With PET-OMAD-S (machine-learned potential), we obtain for In2P2S2Te5Se (space group P1) (uniaxial strain ε = +0.5% along [010]) a volume of 30.0 Å3/atom.
Calculations on Rb2TeO2F4 (space group I4/m) (uniaxial strain ε = -0.8% along [001]) with GGA-PBEsol yield a volume of 19.3 Å3/atom.
Calculations on the tungsten molybdenum carbide WMoC2 (space group Amm2) with r²SCAN yield a volume of 10.4 Å3/atom.
With r²SCAN, we obtain for Ga4Al3NSb6 (space group R3m) a volume of 26.4 Å3/atom.
With HSE, we obtain for the chromium silver telluride CrAgTe4 (space group P2/m) (remark: not the ground state) a volume of 28.5 Å3/atom.
Calculations on the lithium barium calcium arsenide Li2BaCaAs2 (space group P-3m1) with optB88-vdW yield a volume of 23.7 Å3/atom.
Calculations on the Sr-Ca-Pt-Zn compound SrCaPtZn (space group F-43m) with SG4 yield a volume of 23.5 Å3/atom.
With GGA-PBEsol, we obtain for TiMnCoSn (space group F-43m) (+1.5% biaxial strain in the (001) plane) a volume of 13.7 Å3/atom.
Calculations on LaYAgAl (space group P4mm) with GGA-PBEsol yield a volume of 24.6 Å3/atom.
Calculations on the copper silicide Cu7Si (space group Fm-3m) with GFN1-xTB (tight binding) yield a volume of 13.9 Å3/atom.
With GGA-PBEsol, we obtain for the molybdenum aluminum boride MoAlB4 (space group P6/mmm) (uniaxial strain ε = -2.4% along [1-100]) a volume of 8.4 Å3/atom.
Calculations on YTiIr2Al (space group I-4m2) with HSE yield a volume of 18.3 Å3/atom.